When gaseous TeCl4 (name: tellurium tetrachloride) is calculated with ωB97M-V//ωB97X-D3(BJ) (remark: not checked against measurements), the vertical ionization energy is 10.38 eV, the first adiabatic ionization energy is 9.98 eV, the vertical electron affinity is 1.79 eV and the VDE (anion) is 4.57 eV. We ran B2GP-PLYP-D3(BJ)//ωB97X-D3(BJ) on gaseous TaO(OMe)3 (name: trimethoxooxotantalum) (remark: not checked against measurements) and found that its vertical ionization energy is 10.14 eV and its first adiabatic ionization energy is 9.42 eV. We ran B2GP-PLYP-D3(BJ)//ωB97X-D3(BJ) on gaseous Si(iPr)3 (name: triisopropylsilicon) (remark: not checked against measurements) and found that its vertical ionization energy is 6.82 eV, its first adiabatic ionization energy is 5.87 eV, its vertical electron affinity is 0.39 eV and its VDE (anion) is 1.47 eV. When gaseous AlMe3(AsH3) (name: (arsine)trimethylaluminium) is calculated with B2GP-PLYP-D3(BJ)//ωB97X-D3(BJ) (remark: not checked against measurements), the vertical ionization energy is 9.16 eV, the first adiabatic ionization energy is 8.17 eV, the EA_ad (anion is a loosely bound fragment complex) is 0.34 eV and the vertical detachment energy of the anion (weakly bound fragments) is 2.69 eV.